First-principles data

Task: estimate the r2SCAN meta-GGA result for MgHf3N (Cmcm).
Answer: absorption cross section per unit volume of a small sphere in water from 400 to 700 nm 16 μm²/μm³ and absorption cross section per unit volume of a small sphere in water from 700 to 1350 nm 5.9 μm²/μm³

Q: What does r2SCAN meta-GGA give for cubic intermetallic MgNiIrSn (F-43m)?
A: The absorption cross section per unit volume of a small sphere in water from 400 to 700 nm is 19 μm²/μm³ and the absorption cross section per unit volume of a small sphere in water from 700 to 1350 nm is 8.6 μm²/μm³.

Q: What does r2SCAN meta-GGA give for tetragonal intermetallic ZrRhCu2 (I-4m2)?
A: The absorption cross section per unit volume of a small sphere in water from 400 to 700 nm is 11 μm²/μm³ and the absorption cross section per unit volume of a small sphere in water from 700 to 1350 nm is 3.2 μm²/μm³.

Q: What does r2SCAN meta-GGA give for tetragonal LaPdCuP2 (lanthanum palladium copper phosphide) (I-4m2)?
A: The absorption cross section per unit volume of a small sphere in water from 400 to 700 nm is 13 μm²/μm³ and the absorption cross section per unit volume of a small sphere in water from 700 to 1350 nm is 5.3 μm²/μm³.

Q: What does r2SCAN meta-GGA give for orthorhombic intermetallic LaPdAu2 (Cmcm)?
A: The absorption cross section per unit volume of a small sphere in water from 400 to 700 nm is 17 μm²/μm³ and the absorption cross section per unit volume of a small sphere in water from 700 to 1350 nm is 6.8 μm²/μm³.

Q: What does r2SCAN meta-GGA give for orthorhombic intermetallic Sc3Au4Zn2 (Amm2)?
A: The absorption cross section per unit volume of a small sphere in water from 400 to 700 nm is 20 μm²/μm³ and the absorption cross section per unit volume of a small sphere in water from 700 to 1350 nm is 5.5 μm²/μm³.

Task: estimate the r2SCAN meta-GGA result for monoclinic intermetallic Mg2AgAuGa (P2_1/m).
Answer: absorption cross section per unit volume of a small sphere in water from 400 to 700 nm 14 μm²/μm³ and absorption cross section per unit volume of a small sphere in water from 700 to 1350 nm 3.3 μm²/μm³

Q: What does r2SCAN meta-GGA give for Ca8CuSn2 (C2/m)?
A: The absorption cross section per unit volume of a small sphere in water from 400 to 700 nm is 25 μm²/μm³ and the absorption cross section per unit volume of a small sphere in water from 700 to 1350 nm is 7.6 μm²/μm³.

Q: What does r2SCAN meta-GGA give for Sc2Au2Sn (P4/mbm)?
A: The absorption cross section per unit volume of a small sphere in water from 400 to 700 nm is 15 μm²/μm³ and the absorption cross section per unit volume of a small sphere in water from 700 to 1350 nm is 3.9 μm²/μm³.

Q: What does r2SCAN meta-GGA give for orthorhombic intermetallic Ca2Ni2In (Cmmm)?
A: The absorption cross section per unit volume of a small sphere in water from 400 to 700 nm is 21 μm²/μm³ and the absorption cross section per unit volume of a small sphere in water from 700 to 1350 nm is 6.8 μm²/μm³.

Q: What does r2SCAN meta-GGA give for tetragonal ordered Cu3Ge0.75Si0.25 (P4/mmm)?
A: The absorption cross section per unit volume of a small sphere in water from 400 to 700 nm is 27 μm²/μm³ and the absorption cross section per unit volume of a small sphere in water from 700 to 1350 nm is 1.8 μm²/μm³.

Task: estimate the r²SCAN+rVV10 result for monoclinic Na2AuSb2 (sodium gold antimonide) (C2/m).
Answer: absorption cross section per unit volume of a small sphere in water from 400 to 700 nm 13 μm²/μm³ and absorption cross section per unit volume of a small sphere in water from 700 to 1350 nm 9.1 μm²/μm³

Task: estimate the r2SCAN meta-GGA result for tetragonal intermetallic Ti5Fe4Co (P4/mmm).
Answer: absorption cross section per unit volume of a small sphere in water from 400 to 700 nm 7.6 μm²/μm³ and absorption cross section per unit volume of a small sphere in water from 700 to 1350 nm 3.8 μm²/μm³

Task: estimate the r2SCAN meta-GGA result for trigonal intermetallic TaWMo (P3m1).
Answer: absorption cross section per unit volume of a small sphere in water from 400 to 700 nm 11 μm²/μm³ and absorption cross section per unit volume of a small sphere in water from 700 to 1350 nm 4.1 μm²/μm³

Q: What does r2SCAN meta-GGA give for La4Ir3 (I-43d)?
A: The absorption cross section per unit volume of a small sphere in water from 400 to 700 nm is 11 μm²/μm³ and the absorption cross section per unit volume of a small sphere in water from 700 to 1350 nm is 4.4 μm²/μm³.

Q: What does r²SCAN+rVV10 give for monoclinic SeBr2Cl3F6 (C2/m)?
A: The absorption cross section per unit volume of a small sphere in water from 400 to 700 nm is 25 μm²/μm³ and the absorption cross section per unit volume of a small sphere in water from 700 to 1350 nm is 5.8 μm²/μm³.

Q: What does r2SCAN meta-GGA give for monoclinic intermetallic TaRh2Pt4 (C2/m)?
A: The absorption cross section per unit volume of a small sphere in water from 400 to 700 nm is 10 μm²/μm³ and the absorption cross section per unit volume of a small sphere in water from 700 to 1350 nm is 2.5 μm²/μm³.

Task: estimate the r2SCAN meta-GGA result for rhombohedral intermetallic Nb4VSn2 (R-3m).
Answer: absorption cross section per unit volume of a small sphere in water from 400 to 700 nm 10 μm²/μm³ and absorption cross section per unit volume of a small sphere in water from 700 to 1350 nm 3.6 μm²/μm³

Q: What does r2SCAN meta-GGA give for monoclinic intermetallic PtInGa4 (P2_1/m)?
A: The absorption cross section per unit volume of a small sphere in water from 400 to 700 nm is 9.0 μm²/μm³ and the absorption cross section per unit volume of a small sphere in water from 700 to 1350 nm is 2.3 μm²/μm³.

Task: estimate the r2SCAN meta-GGA result for tetragonal LaAu2Ge3 (lanthanum gold germanide) (I4/mmm).
Answer: absorption cross section per unit volume of a small sphere in water from 400 to 700 nm 13 μm²/μm³ and absorption cross section per unit volume of a small sphere in water from 700 to 1350 nm 5.6 μm²/μm³

Q: What does r2SCAN meta-GGA give for triclinic intermetallic Ti3NbIr (P-1)?
A: The absorption cross section per unit volume of a small sphere in water from 400 to 700 nm is 12 μm²/μm³ and the absorption cross section per unit volume of a small sphere in water from 700 to 1350 nm is 4.0 μm²/μm³.

Q: What does r2SCAN meta-GGA give for tetragonal intermetallic BaMgAu2In (I-4m2)?
A: The absorption cross section per unit volume of a small sphere in water from 400 to 700 nm is 26 μm²/μm³ and the absorption cross section per unit volume of a small sphere in water from 700 to 1350 nm is 4.9 μm²/μm³.

Task: estimate the r2SCAN meta-GGA result for orthorhombic intermetallic La2Rh2Al (Cmce).
Answer: absorption cross section per unit volume of a small sphere in water from 400 to 700 nm 14 μm²/μm³ and absorption cross section per unit volume of a small sphere in water from 700 to 1350 nm 5.8 μm²/μm³

Q: What does r²SCAN+rVV10 give for orthorhombic TaMoTe4 (tantalum molybdenum telluride) (Pmn2_1)?
A: The absorption cross section per unit volume of a small sphere in water from 400 to 700 nm is 10 μm²/μm³ and the absorption cross section per unit volume of a small sphere in water from 700 to 1350 nm is 5.7 μm²/μm³.

Q: What does r2SCAN meta-GGA give for monoclinic intermetallic Ba4Pt2In3 (C2/m)?
A: The absorption cross section per unit volume of a small sphere in water from 400 to 700 nm is 27 μm²/μm³ and the absorption cross section per unit volume of a small sphere in water from 700 to 1350 nm is 6.6 μm²/μm³.

Task: estimate the r2SCAN meta-GGA result for Sr2RhAgN (P4/mmm).
Answer: absorption cross section per unit volume of a small sphere in water from 400 to 700 nm 27 μm²/μm³ and absorption cross section per unit volume of a small sphere in water from 700 to 1350 nm 4.9 μm²/μm³

Q: What does r2SCAN meta-GGA give for orthorhombic intermetallic La2Rh2Cu (Immm)?
A: The absorption cross section per unit volume of a small sphere in water from 400 to 700 nm is 12 μm²/μm³ and the absorption cross section per unit volume of a small sphere in water from 700 to 1350 nm is 5.5 μm²/μm³.

Task: estimate the r2SCAN meta-GGA result for orthorhombic intermetallic NdAuAl (Pnma).
Answer: absorption cross section per unit volume of a small sphere in water from 400 to 700 nm 21 μm²/μm³ and absorption cross section per unit volume of a small sphere in water from 700 to 1350 nm 5.7 μm²/μm³

Q: What does r2SCAN meta-GGA give for La3Cu3Al (Cmcm)?
A: The absorption cross section per unit volume of a small sphere in water from 400 to 700 nm is 24 μm²/μm³ and the absorption cross section per unit volume of a small sphere in water from 700 to 1350 nm is 4.1 μm²/μm³.

Task: estimate the r2SCAN meta-GGA result for cubic intermetallic ZrTiMoPd (F-43m).
Answer: absorption cross section per unit volume of a small sphere in water from 400 to 700 nm 10 μm²/μm³ and absorption cross section per unit volume of a small sphere in water from 700 to 1350 nm 3.2 μm²/μm³

Q: What does r2SCAN meta-GGA give for tetragonal intermetallic Sr2Ag3InSn4 (P-4m2)?
A: The absorption cross section per unit volume of a small sphere in water from 400 to 700 nm is 15 μm²/μm³ and the absorption cross section per unit volume of a small sphere in water from 700 to 1350 nm is 6.6 μm²/μm³.

Task: estimate the r2SCAN meta-GGA result for CeMgTl (P-62m).
Answer: absorption cross section per unit volume of a small sphere in water from 400 to 700 nm 17 μm²/μm³ and absorption cross section per unit volume of a small sphere in water from 700 to 1350 nm 3.5 μm²/μm³